r2SCAN on HSE06 geometries run on alpha-quartz SiO2 in P3221, Ir on Si's site, charge 0, spin 3/2, about C1 symmetry, nucleus: O with 2 Si at 1.61 Å, 3.57 Å from the atom with the most spin (remark: in a test radical the isotropic part was over 25% off the all-electron value) finished: isotropic ¹⁷O hyperfine coupling a = -2.13 MHz, axial ¹⁷O hyperfine coupling b (A∥ = a + 2b) = -0.44 MHz